When ZnTe (F-43m) with Cu on 3.12% of the Zn sites (5.6×10²⁰ cm⁻³) (periodic array of neutral dopants, at the undoped r2SCAN+rVV10 lattice, site symmetry -43m) is calculated with r2SCAN (remark: not checked against measurements), the mean Cu nearest-neighbour bond length is 2.564 angstrom, the deviation of the copper position from the ideal site is 0.00 angstrom and the mean bond distance between the atom to be replaced and its first neighbours in the perfect host crystal is 2.633 angstrom.

When a cadmium–fluorine defect pair (Cd(Ga)–F(N)) in alpha-GaN (charge 0, spin 1/2, about C1 symmetry) is calculated with DD-PBE0 on HSE06 geometries (remark: this charge is never the stable one), the total cadmium spin population is 0.11 electrons, the total fluorine spin population is 0.12 electrons, the total gallium spin population is 0.40 electrons and the total nitrogen spin population is 0.37 electrons.